Formula; Symmetry; Case; Functional; Remark; Result
SrCa₂Ga; P4mm, no. 99; -; optPBE-vdW; -; "N(E) within ~0.2 eV of EF 0.848 states/eV per atom; average Fermi velocity 3.396 10⁵ m/s"
Ca₃La₂; R3̄m, no. 166; at 8 GPa; HISS; -; N(E) within ~0.2 eV of EF 0.786 states/eV per atom
TiNb₅Fe₄Pd₂; I4/mmm, no. 139; -; r2SCAN; -; "N(E) within ~0.4 eV of EF 0.710 states/eV per atom; largest normal-mode wavenumber at the simulation cell's Brillouin-zone center 339.1 cm-1"
Pd₂CuSn₂; P3̄m1, no. 164; on the lattice of Pd2AgSn2; HISS+SOC; -; calculated electronic band gap 0.0 eV
FeRu₃; C2/m, no. 12; -; r2SCAN; not the ground state; mean atomic volume 13 Å^3/atom
macedonite (lead(II) titanate); -; -; vdW-DF2; doubtful: it relaxed to a cell whose proportions differ from the given one's by over 8%; calculated electronic band gap 2.0 eV
LiVF6; C2/m; -1.2% uniaxial strain along [001]; r2SCAN; -; "energy difference ΔE with respect to the unstrained lattice 0.172 meV per atom; applied uniaxial stress (σ > 0 for tension) -0.366 GPa"
Zr₄CN₃; Pm, no. 6; -; r2SCAN; -; E_f -1.4 eV per atom
Au₃VS₂Te₂; Cmm2, no. 35; -; HSE06; -; calculated electronic band gap 0.9 eV
Mn3Co4Pb; I4/mmm; -; PBEsol; -; "N(E) within ~0.2 eV of EF 0.623 states/eV per atom; spin polarization near EF 94.32 %; maximum site-projected spin moment 3.325 μ_B"
Be₂SeS; Imma, no. 74; -; rVV10; -; "orientationally averaged effective hole mass (harmonic average) 0.608 m_e; arithmetic mean of the Voigt and Reuss shear moduli 21.87 GPa; isotropic Young's modulus in the Voigt–Reuss–Hill (VRH) scheme 53.19 GPa; largest normal-mode wavenumber at the simulation cell's Brillouin-zone center 644.5 cm-1; ΔE_mix vs. P4/nmm BeSe and P4/nmm BeS 1.553 meV per atom; νH 0.216"
NbTaCo; Imma; on the lattice of NbTaV; WC; -; total magnetic moment per atom 0.2 μB per atom